First-principles data

PET-OMat-S (machine-learned potential) run on AgAlO12Sb4 (P2/m), shear strain of +2.25% between the [100] and [010] directions finished: energy relative to the unstrained cell = 0.715 meV/atom, shear stress = 0.835 GPa
PET-OMat-S (machine-learned potential) run on ordered Mg0.5Zn0.5O (Cm), uniaxial strain ∥ [100]: +2%, transverse dimensions constant finished: energy relative to the unstrained cell = 2.684 meV/atom, uniaxial stress, positive in tension = 3.477 GPa
PET-OMat-S+D3(BJ) (machine-learned potential) run on ordered Mg0.5Zn0.5HfO3 (R3), under biaxial strain of +1% in the (11-20) plane finished: energy relative to the unstrained cell = 2.089 meV/atom, mean in-plane stress, positive in tension = 2.846 GPa
LAK run on platinum diselenide (PtSe2), 2D sheet, in-plane uniaxial ε = -0.5%, ⊥ shortest lattice translation finished: energy relative to the unstrained cell = 0.255 meV/atom, uniaxial stress, positive in tension = -0.382 N/m
DFT-PBEsol run on Ba3O9Sn2Ti (P4/mmm), under biaxial strain of -0.8% in the (100) plane finished: energy relative to the unstrained cell = 2.024 meV/atom, mean in-plane stress, positive in tension = -2.744 GPa
PET-OMat-S (machine-learned potential) run on ordered Hf0.5Ti0.5Mo0.5W0.5O4 (Pmmm), under biaxial strain of -1% in the (100) plane (remark: doubtful: it relaxed to a cell whose proportions differ from the given one's by over 8%) finished: energy relative to the unstrained cell = 2.270 meV/atom, mean in-plane stress, positive in tension = -3.058 GPa
MACE-MPA-0+D3(BJ) (machine-learned potential) run on Mg2O7Zn5 (R3m), under biaxial strain of -0.5% in the (10-10) plane finished: energy relative to the unstrained cell = 0.354 meV/atom, mean in-plane stress, positive in tension = -0.941 GPa
DFT-PBE run on bcc cesium, under biaxial strain of -3% in the (111) plane (remark: doubtful) finished: energy relative to the unstrained cell = 1.789 meV/atom
DFT-PBE run on lanthanum yttrium oxide (LaYO3) (P3m1), under biaxial strain of -0.5% in the (10-10) plane finished: energy relative to the unstrained cell = 0.209 meV/atom, mean in-plane stress, positive in tension = -0.390 GPa
optB88-vdW run on titanium dioxide (TiO2) (P6_222), +2% biaxial strain in (10-10), no Poisson relaxation finished: energy relative to the unstrained cell = 8.089 meV/atom, mean in-plane stress, positive in tension = 3.228 GPa
DFT (LDA) run on ScInN2 (R-3m), -2.25% uniaxial strain along [0001] finished: energy relative to the unstrained cell = 6.058 meV/atom, uniaxial stress, positive in tension = -7.343 GPa
PET-OMat-S (machine-learned potential) run on ordered Hf0.5Zr0.5SiO4 (I-4m2), uniaxial [100] strain of -1.6% finished: energy relative to the unstrained cell = 3.113 meV/atom, uniaxial stress, positive in tension = -5.768 GPa
PET-OMAD-S (machine-learned potential) run on barium ditelluride (BaTe2) (I4/mcm), under biaxial strain of +1% in the (001) plane finished: energy relative to the unstrained cell = 1.317 meV/atom, mean in-plane stress, positive in tension = 0.565 GPa
SevenNet-0 (machine-learned potential) run on RuZrMo4N6 (P3m1), +1% uniaxial strain along [1-100] finished: energy relative to the unstrained cell = 0.027 meV/atom, uniaxial stress, positive in tension = 1.699 GPa
DFT-PBEsol run on W2MoSi6 (C222), -1.2% biaxial strain in the (100) plane finished: energy relative to the unstrained cell = 6.609 meV/atom, mean in-plane stress, positive in tension = -6.791 GPa
SevenNet-0 (machine-learned potential) run on Si4VW (C2/m), uniaxial strain ∥ [010]: +3%, transverse dimensions constant finished: energy relative to the unstrained cell = 9.680 meV/atom, uniaxial stress, positive in tension = 7.531 GPa
PET-OMAD-S (machine-learned potential) run on lithium-intercalated graphite (C6Li), under biaxial strain of +1.5% in the (0001) plane finished: energy relative to the unstrained cell = 11.67 meV/atom, mean in-plane stress, positive in tension = 14.57 GPa
DFT-PBE run on Al2InN3 (P3m1), uniaxial strain ∥ [11-20]: +3%, transverse dimensions constant finished: energy relative to the unstrained cell = 9.692 meV/atom, uniaxial stress, positive in tension = 8.189 GPa
DFT-PBE run on Sc5InN6 (C2/m), -0.5% biaxial strain in the (001) plane finished: energy relative to the unstrained cell = 0.798 meV/atom, mean in-plane stress, positive in tension = -2.003 GPa
PET-MAD-S 1.6 (machine-learned potential) run on ordered Sn0.25Si0.25Ge0.5 (P3m1), under biaxial strain of -1% in the (0001) plane finished: energy relative to the unstrained cell = 2.203 meV/atom, mean in-plane stress, positive in tension = -1.425 GPa
PET-MAD-S 1.6 (machine-learned potential) run on AsBrInTl (Fmmm), under biaxial strain of +1.5% in the (001) plane finished: energy relative to the unstrained cell = 2.219 meV/atom, mean in-plane stress, positive in tension = 0.804 GPa
DFT-PBE run on 10H-zinc sulfide (P6_3mc), uniaxial [0001] strain of +1.5% finished: energy relative to the unstrained cell = 1.594 meV/atom, uniaxial stress, positive in tension = 1.700 GPa
PET-OMAD-S (machine-learned potential) run on B2CoNi (P2_1/m), uniaxial [100] strain of -1.5% finished: energy relative to the unstrained cell = 1.964 meV/atom, uniaxial stress, positive in tension = -5.550 GPa
PET-MAD-S 1.6 (machine-learned potential) run on La4Zr3O12 (R-3), -1.6% biaxial strain in the (10-10) plane finished: energy relative to the unstrained cell = 5.238 meV/atom, mean in-plane stress, positive in tension = -3.923 GPa